## amorphous In-Zn oxide (In:Zn = 2:1), O atom (of a hydroxyl; neighbours In at 2.17 Å (which has 6 O), In at 2.20 Å (6 O); H at 0.972 Å; 0.97 Å from the defect) at interstitial H (charge -1; as a hydroxyl; nearest metals In at 2.4 Å, In at 2.6 Å, Zn at 2.7 Å, Zn at 2.7 Å and In at 2.8 Å)
r2SCAN results
remark: such values missed their lab check; a learned potential made the glass; it may ionize in a larger cell; metals trap two of the electrons, and in HSE06 such forms are almost never as stable as charge +1
oxygen-17 quadrupolar coupling C_Q: -5.53 MHz
η_Q: 0.55

## a-InGaO (In:Ga = 1:5), O atom (bonded to 3 Ga; 3.32 Å from the defect) at interstitial H (charge -1; as H on metal; nearest metals Ga at 1.6 Å, In at 2.3 Å, Ga at 3.0 Å, In at 3.1 Å and Ga at 3.2 Å)
LAK on r2SCAN geometries results
remark: such values missed their lab check; a learned potential made the glass; usually not the lowest form at this charge
oxygen-17 quadrupolar coupling C_Q: 4.33 MHz

## amorphous In2O3 (a-In2O3), O atom (bonded to 4 In; 3.68 Å from the defect) at an O vacancy holding two H (charge +2; as one H on metal and a hydroxyl; the missing O was bonded to 4 In; nearest metals In at 2.0 Å, In at 2.3 Å, In at 2.4 Å, In at 2.9 Å and In at 4.0 Å)
LAK on r2SCAN geometries results
remark: such values missed their lab check; a learned potential made the glass
oxygen-17 quadrupolar coupling C_Q: 3.16 MHz

## a-GaZnO (Ga:Zn = 1:2), O atom (bonded to 1 Ga and 3 Zn; to 1 Ga and 2 Zn without the defect; 2.49 Å from the defect) at interstitial H (charge -1; as H on metal; nearest metals Zn at 1.7 Å, Ga at 1.7 Å, Ga at 2.7 Å, Zn at 2.8 Å and Zn at 3.1 Å)
HSE06 on r2SCAN geometries results
remark: such values missed their lab check; a learned potential made the glass; usually not the lowest form at this charge
oxygen-17 quadrupolar coupling C_Q: 2.94 MHz

## amorphous In-Ga-Zn oxide (In:Ga:Zn = 3:1:1), O atom (bonded to 4 In; 3.25 Å from the defect) at an O vacancy holding one H (charge +1; as H on metal; the missing O was bonded to 4 In; nearest metals In at 2.1 Å, In at 2.2 Å, In at 2.6 Å, In at 2.6 Å and In at 3.7 Å)
HSE06 on r2SCAN geometries results
remark: such values missed their lab check; a learned potential made the glass
oxygen-17 quadrupolar coupling C_Q: 2.03 MHz

## amorphous In-Ga-Zn oxide (In:Ga:Zn = 3:2:1), O atom (bonded to 1 In and 2 Ga; 2.99 Å from the defect) at an O vacancy holding two H (charge 0; as two H on metals; the missing O was bonded to 1 In and 2 Ga; nearest metals Ga at 2.1 Å, In at 2.1 Å, Ga at 2.4 Å, Ga at 3.2 Å and In at 3.7 Å)
HSE06 on r2SCAN geometries results
remark: such values missed their lab check; a learned potential made the glass
oxygen-17 quadrupolar coupling C_Q: 5.41 MHz

## amorphous In-Ga-Zn-O (In:Ga:Zn = 4:1:1), O atom (bonded to 3 In and 1 Zn at 2.10 to 2.23 Å), defect-free quenched configuration #5
HSE06 on r2SCAN geometries results
remark: such values missed their lab check; a learned potential made the glass
oxygen-17 quadrupolar coupling C_Q: -2.85 MHz

## amorphous In-Ga-Zn oxide (In:Ga:Zn = 1:1:2), O atom (bonded to 3 In and 1 Ga; 3.69 Å from the defect) at interstitial H (charge -1; as H on metal; nearest metals Ga at 1.7 Å, Zn at 2.2 Å, In at 2.2 Å, Zn at 2.8 Å and In at 3.1 Å)
LAK on r2SCAN geometries results
remark: such values missed their lab check; a learned potential made the glass; usually not the lowest form at this charge
oxygen-17 quadrupolar coupling C_Q: 1.53 MHz

## a-GaZnO (Ga:Zn = 1:1), O atom (bonded to 2 Ga and 2 Zn; 3.29 Å from the defect) at an O vacancy (charge 0; the missing O was bonded to 2 Ga and 1 Zn; nearest metals Ga at 1.4 Å, Zn at 1.8 Å, Ga at 2.0 Å, Zn at 3.1 Å and Zn at 3.2 Å)
HSE06 on r2SCAN geometries results
remark: such values missed their lab check; a learned potential made the glass
oxygen-17 quadrupolar coupling C_Q: 2.66 MHz

## a-InGaO (In:Ga = 3:1), O atom (bonded to 2 In and 1 Ga at 1.82 to 2.11 Å), defect-free quenched configuration #7
r2SCAN results
remark: such values missed their lab check; a learned potential made the glass
oxygen-17 quadrupolar coupling C_Q: 5.44 MHz
η_Q: 0.32

## amorphous Ga2O3 (a-Ga2O3), O atom (bonded to 3 Ga; 3.68 Å from the defect) at an O vacancy holding one H (charge -1; as H on metal; the missing O was bonded to 3 Ga; nearest metals Ga at 2.0 Å, Ga at 2.0 Å, Ga at 2.6 Å, Ga at 2.7 Å and Ga at 3.0 Å)
HSE06 on r2SCAN geometries results
remark: such values missed their lab check; a learned potential made the glass; metals trap two of the electrons
oxygen-17 quadrupolar coupling C_Q: 5.67 MHz

## a-InZnO (In:Zn = 1:5), O atom (bonded to 1 In and 3 Zn; 3.96 Å from the defect) at interstitial H (charge +1; as a hydroxyl; nearest metals Zn at 2.3 Å, Zn at 2.4 Å, In at 2.5 Å, In at 2.7 Å and Zn at 2.9 Å)
HSE06 on r2SCAN geometries results
remark: such values missed their lab check; a learned potential made the glass
oxygen-17 quadrupolar coupling C_Q: 2.42 MHz